At the strained cells' stresses (r²SCAN+rVV10) level, orthorhombic SnGeS$_{2}$ in Cmcm, #63 shows a longitudinal elastic modulus (AMSET input) of 49 GPa.

According to strained cells' stresses (r²SCAN), CaLuCuZn3As4 in P3m1 (temperature: 900, bands: hse06, carriers: electrons, doping: 19) has a longitudinal elastic modulus (AMSET input) of 124 GPa.